{"compound": "amorphous In-Ga-Zn oxide (In:Ga:Zn = 5:1:6)", "system": "Zn atom (bonded to 3 O; to 5 O without the defect; 3.47 Å from the defect) at interstitial H (charge -1; as a hydroxyl; nearest metals Zn at 2.4 Å, Zn at 2.5 Å, In at 2.6 Å, In at 2.6 Å and In at 3.1 Å)", "method": "DFT (r2SCAN)", "remark": "such values missed their lab check; a learned potential made the glass; it may ionize in a larger cell; metals trap two of the electrons, and in HSE06 such forms are almost never as stable as charge +1; includes a lasting rearrangement of the glass", "nuclear quadrupole coupling constant C_Q of ⁶⁷Zn [MHz]": 51.0, "asymmetry parameter of the nuclear quadrupole interaction": 0.46}
{"compound": "shorted MIM capacitor with a wurtzite Al0.67Sc0.33N(0001) dielectric and Pt(111) electrodes", "system": "8 cation planes thick, ordered alloy with zigzag chains of the rarer cation, at +2% biaxial strain, fcc Pt strained to fit the film, abrupt single-domain model", "method": "r²SCAN+rVV10", "remark": "not checked against measurements", "Ez in the film (+z along the out-of-plane polarization) [MV/cm]": 0.6}